crystal & space group & functional & isotropic shear modulus [GPa] & isotropic Young's modulus [GPa] & isotropic Poisson's ratio & experiment \\
\hline
inverse spinel NiFe2O4 & Imma & DFT-LDA & 66.5 & 182 & 0.370 & NiFe2O4 (Fd-3m): Young's modulus = 180 GPa, Poisson's ratio = 0.327 (polycrystal, 298 K); NiFe2O4 (trevorite, Fd-3m): shear modulus = 71.3 GPa (ultrasonic) \\